First-principles data

LAK on r²SCAN geometries run on non-crystalline In-Zn oxide of metal composition In:Zn = 1:3, O atom (bonded to 3 Zn at 1.87 to 1.91 Å), defect-free, melt-quenched sample 7 (remark: such values missed their lab check; a learned potential made the glass) finished: quadrupole coupling C_Q of ¹⁷O = 3.91 MHz
RPBE//rev-vdW-DF2 run on the reaction NH3* → NH2* + H* on Ru(0001) precovered with 1.3 hfac per nm², 1.59 nm² cell, hfac: hexafluoroacetylacetonate (remark: the clean surface's cell may differ in width) finished: energy of the transition state less that on the clean surface, both relative to the gas = -0.08 eV